First-principles data

r2SCAN gives Ni6SiB (P4/mmm) a shear modulus of 115 GPa and a Young's modulus of 298 GPa.
r2SCAN predicts that Cs2TcCl6 (cesium hexachlorotechnetate) (#225) has a shear modulus of 7 GPa and a Young's modulus of 17 GPa.
r2SCAN predicts that Th2Zn17-type samarium iron nitride has a shear modulus of 86.7 GPa and a Young's modulus of 219 GPa.
r2SCAN+D4 gives H2S (hydrogen sulphide) (#57) a shear modulus of 4 GPa and a Young's modulus of 10 GPa.
r2SCAN+U gives AlVO3 (#148) a shear modulus of 115 GPa and a Young's modulus of 297 GPa.
r2SCAN gives Mg3MnNi2 (#227) a shear modulus of 50 GPa and a Young's modulus of 122 GPa.
r2SCAN gives AlTaO4 (Pbcn) a shear modulus of 143 GPa and a Young's modulus of 363 GPa.
r2SCAN gives rock-salt ScSb (Fm-3m) a shear modulus of 41 GPa and a Young's modulus of 103 GPa.
r2SCAN predicts that Co4InGe3 (#146) has a shear modulus of 70 GPa and a Young's modulus of 183 GPa.
r2SCAN predicts that Cs2HfS3 (#63) has a shear modulus of 12 GPa and a Young's modulus of 30 GPa.
r2SCAN+rVV10 gives MgGa2Se2S2 (R-3m) a shear modulus of 22 GPa and a Young's modulus of 56 GPa.
r2SCAN+rVV10 predicts that Cd5Te4Se (P3m1) has a shear modulus of 13 GPa and a Young's modulus of 36 GPa.
r2SCAN gives LaNi (#63) (without spin polarization) a shear modulus of 12.8 GPa and a Young's modulus of 35.6 GPa.
r2SCAN+rVV10 gives AgIn2AsSe2 (#8) a shear modulus of 17 GPa and a Young's modulus of 46 GPa.
r2SCAN predicts that Ti5S8 (#12) has a shear modulus of 53 GPa and a Young's modulus of 127 GPa.
r2SCAN+U predicts that K2MnV2O7 (#113) has a shear modulus of 17 GPa and a Young's modulus of 44 GPa.